- slab model of the orthorhombic Pca21 ZrO2 (111) surface (free-standing, 6 cation layers), polar axis c, 1×2 cell, with 2 × (OH⁻ added on the positive face and H⁺ added on the negative face), doped with 1 Si for Zr per 92 Å² cell, dopants in the outermost cation layer at the polarization's negative face: r2SCAN on r2SCAN+rVV10 geometries (remark: the same calculation in r2SCAN+rVV10 missed its lab check) E_seg(Si) relative to a mid-film site (negative means segregation is preferred) -1.547 eV per Si